WC gives the (010) face of orthorhombic Al2Ni2Ru3Ti3 (space group Amm2, no. 38) (4.1 Å slab) a DOS within ~0.2 eV of E_F of 0.653 states/eV per atom.
GGA-PBEsol predicts that the (110) face of cubic AlCuCoRu (space group F-43m, no. 216) (6.1 Å slab) (remark: doubtful: the cell's symmetry or starting geometry may have kept it from a lower structure) has a DOS within ~0.2 eV of E_F of 1.204 states/eV per atom, a spin polarization near the Fermi level of -39.20 % and a largest local spin magnetic moment μ_spin of 1.406 μB.
BEEF-vdW gives orthorhombic ordered CoNiGe0.5Si1.5 (space group Fmm2, no. 42) a DOS within ~0.2 eV of E_F of 0.378 states/eV per atom, a spin polarization near the Fermi level of -32.78 % and a largest local spin magnetic moment μ_spin of 0.349 μB.
GGA-PBEsol predicts that the (001) surface of TaNi4P2 (space group P42/mnm) (5.2 Å film) has a DOS within ~0.2 eV of E_F of 0.908 states/eV per atom.
GGA-PBEsol gives the (100) face of tetragonal Ga2Ni2Ca (space group I4/mmm, no. 139) (4.1 Å slab) (remark: doubtful) a DOS within ~0.2 eV of E_F of 0.446 states/eV per atom.
GGA-PBEsol gives a (100) film of ScNiC2 (about 8 Å thick, with Co for the outermost Ni) a DOS within ~0.2 eV of E_F of 0.494 states/eV per atom.
r²SCAN gives the (110) face of tetragonal RhFeTi4 (space group P4/mmm, no. 123) (4.2 Å slab) (remark: doubtful) a DOS within ~0.2 eV of E_F of 1.258 states/eV per atom.
LDA gives the (100) face of monoclinic Nb2Ta2Ti (space group C2/m, no. 12) (13.4 Å slab) a DOS within ~0.2 eV of E_F of 1.395 states/eV per atom.